Within r2SCAN+rVV10, InRh3S6 in I41/amd is found to have a net magnetic moment μ of 0.00 μB/atom. Within DFT-r2SCAN, hexagonal rhenium phosphide (ReP) in P-6m2 is found to have a net magnetic moment μ of 0.00 μB/atom. Cu2AuTaTe4 in Pma2 was studied in r2SCAN+rVV10, where its net magnetic moment μ equals 0.00 μB/atom. Within DFT-r2SCAN, NbTcSi in P-62m is found to have a net magnetic moment μ of 0.00 μB/atom.